Q: What does r2SCAN give for PdAgO2 (space group P2/m, No. 10)?
A: The electron effective mass along b is 0.42 m₀, the electron effective mass me* at 12° to [101] is 0.59 m₀ and the electron effective mass me* at 10° to [10−1] is 3.4 m₀.

Q: What does r2SCAN shifted to the HSE06 gap give for RbAsF6 (space group R-3, No. 148)?
A: The E_onset (direct absorption, α = 1/μm) is 8.76 eV, the calculated E_onset − Eg is 0.51 eV, the E_onset (direct absorption, α = 10/μm) is 9.09 eV, the linear absorption coefficient (direct transitions, 589 nm) is 0.00 per μm and the ideal solar cell efficiency η (thickness L = 0.5 μm, direct absorption) is 0.0 %.

Q: What does r2SCAN give for Ga6RuLa2 (space group Fm-3m, No. 225) (remark: metallic, and in good metals electrons carry most of the heat)?
A: The B/G is 2.51, the longitudinal sound velocity is 4.41 km s⁻¹, the transverse sound velocity is 2.25 km s⁻¹, the average sound velocity is 2.52 km s⁻¹, the Debye temperature is 276 K and the κ_min is 0.67 W/m-K.

Q: What does r2SCAN+rVV10 give for C6H2N10O10 (space group P21/c, No. 14)?
A: The energy offset between the first and second valence bands is 0.00 eV.

Task: estimate the r2SCAN+rVV10 result for C11H10N2O2 (space group P21, No. 4).
Answer: nearest-neighbour bond length d(H–N) 1.04 Å, nearest-neighbour bond length d(C–H) 1.08 Å, nearest-neighbour bond length d(C–O) 1.22 Å, shortest C–C bond length 1.35 Å and nearest-neighbour bond length d(C–N) 1.37 Å

Task: estimate the r2SCAN result for NiIrPt (space group P4mm).
Answer: resistivity × MFP, worst axis 34.1 ×10⁻¹⁶ Ω m²

Task: estimate the r2SCAN result for Pb3Sr2O8 (space group C2/m, No. 12).
Answer: elastic tensor component C11 134 GPa, elastic tensor component C12 52.2 GPa, elastic tensor component C13 65.8 GPa, elastic tensor component C22 165 GPa, elastic tensor component C23 89.9 GPa and elastic tensor component C33 146 GPa

Q: What does r2SCAN shifted to the HSE06 gap give for PuCa6O8 (space group Fm-3m, No. 225)?
A: The n(0) is 1.78, the optical dielectric constant is 3.18, the 589 nm refractive index is 1.81, the νd is 47, the E_onset (direct absorption, α = 1/μm) is 4.15 eV and the calculated E_onset − Eg is 0.54 eV.

Q: What does r2SCAN give for Sn2NbSc3C2 (space group P3m1, No. 156)?
A: The shear modulus μ is 73.9 GPa, the E-modulus is 183 GPa, the Poisson ratio (ν) is 0.24, the crystal density is 5.83 g/cc, the bulk modulus is 115 GPa and the A^U is 0.02.

Q: What does r2SCAN give for La2Rh5Zn2In (space group P4/mbm)?
A: The wavelength of the reflectance dip is 440 nm and the reflectivity at the dip wavelength is 42 %.

Q: What does r2SCAN give for Ta4Mo (space group I4/mmm)?
A: The real part ε1 of the complex permittivity for 633 nm light is 0.72 and the Im(ε) at 633 nm is 15.

Task: estimate the r2SCAN+rVV10 result for BiY8Sb3Te4 (space group R-3m, No. 166).
Answer: L* (CIELAB colour) 62, redness (a*) -3, yellowness (b*) -4 and chroma (C*ab) 5

Task: estimate the r2SCAN result for Ag3Mg4 (space group I4/mmm, No. 139).
Answer: shear modulus μ 30.9 GPa, E-modulus 79.8 GPa, Poisson ratio (ν) 0.29, crystal density 5.36 g/cc, bulk modulus 62.8 GPa and A^U 3.0

Task: estimate the r2SCAN+rVV10 result for TlF (space group P4/nmm).
Answer: avg. Bader charge (Tl) 0.80 e and avg. Bader charge (F) -0.80 e

Task: estimate the r2SCAN+rVV10 result for In3AlSb4 (space group I-42m).
Answer: electron effective mass 0.04 m₀

Task: estimate the r2SCAN+rVV10 result for La3SbN (space group P63/mmc, No. 194).
Answer: reflectivity (450 nm) 32 %, reflectivity (550 nm) 27 %, reflectivity (633 nm) 33 % and reflectivity (650 nm) 34 %

Q: What does r2SCAN give for LaCuAl11 (space group C2/m)?
A: The elastic tensor component C46 is -4.9 GPa.

Q: What does r2SCAN give for Au2MoTi2 (space group Cmmm, No. 65)?
A: The nearest-neighbour bond length d(Ti–Mo) is 2.71 Å and the nearest-neighbour bond length d(Ti–Au) is 2.76 Å.

Task: estimate the HSE06 result for ordered Rb0.5Na0.5BCl4 (space group R-3m, No. 166).
Answer: calculated minimum direct energy gap 6.98 eV and calculated band gap with SOC 6.94 eV

Q: What does r2SCAN give for Ni2MnAl (space group Fm-3m)?
A: The total magnetic moment per atom is 1.20 μB per atom.

Q: What does r2SCAN give for In2ZnSr3 (space group Cmmm, No. 65)?
A: The bulk modulus B is 29 GPa.

Task: estimate the r2SCAN result for Sn4PdNi (space group P4/mmm, No. 123).
Answer: average QTAIM atomic volume of Ni 15.5 Å3, average QTAIM atomic volume of Pd 20.7 Å3 and average QTAIM atomic volume of Sn 23.1 Å3

Q: What does r2SCAN give for Ni3MoTe4 (space group P-43m)?
A: The 3d-projected electron count per Ni site in the occupied bands is 8.9, the EF-referenced center of mass of the occupied Ni 3d partial DOS is -1.69 eV, the 4d-projected electron count per Mo site in the occupied bands is 5.5, the EF-referenced center of mass of the occupied Mo 4d partial DOS is -2.66 eV, the 5s-projected electron count per Te site in the occupied bands is 1.8 and the EF-referenced center of mass of the occupied Te 5s partial DOS is -11.82 eV.

Task: estimate the r2SCAN result for Pt4Pd3Zr2 (space group C2/m, No. 12).
Answer: elastic tensor component C11 312 GPa, elastic tensor component C12 179 GPa, elastic tensor component C13 151 GPa, elastic tensor component C22 277 GPa, elastic tensor component C23 171 GPa and elastic tensor component C33 317 GPa

Q: What does r2SCAN give for Cr4SbSe8 (space group R-3m, No. 166)?
A: The Fermi-level DOS projected onto Cr 3d orbitals (per eV per Cr atom) is 0.33, the Fermi-level DOS projected onto Sb 5s orbitals (per eV per Sb atom) is 0.027, the Fermi-level DOS projected onto Sb 5p orbitals (per eV per Sb atom) is 0.094 and the Fermi-level DOS projected onto Se 4p orbitals (per eV per Se atom) is 0.45.

Q: What does r2SCAN give for SnY6P2Se3 (space group C2/m, No. 12)?
A: The elastic tensor component C46 is -9.1 GPa.

Q: What does r2SCAN give for CoScSb (space group P63mc, No. 186)?
A: The ⟨μ_spin(Co)⟩ including induced moments is 0.91 Bohr magnetons.

Task: estimate the r2SCAN+U result for Pu3FeBa4O12 (space group P-1, No. 2).
Answer: μ_Fe 3.39 Bohr magnetons

Task: estimate the r2SCAN result for PdFr3F5 (space group P4/mbm, No. 127).
Answer: ΔHf -2.43 eV per atom

Q: What does r2SCAN give for MoPd4Au (space group Pmmm)?
A: The shear modulus μ is 74.5 GPa, the E-modulus is 199 GPa, the Poisson ratio (ν) is 0.33, the crystal density is 13 g/cc, the bulk modulus is 201 GPa and the A^U is 0.66.

Task: estimate the r2SCAN result for PbCrPuO6 (space group P-31c).
Answer: me* (∥ ab) 9.2 m₀ and electron effective mass along the c axis 24 m₀

Task: estimate the r2SCAN result for TmIr (space group Pm-3m).
Answer: interband contribution to ε2 at 0.5 eV 124, interband contribution to ε2 at 0.75 eV 79, interband contribution to ε2 at 1 eV 47, interband contribution to ε2 at 1.25 eV 31, interband contribution to ε2 at 1.5 eV 20 and interband contribution to ε2 at 2 eV 10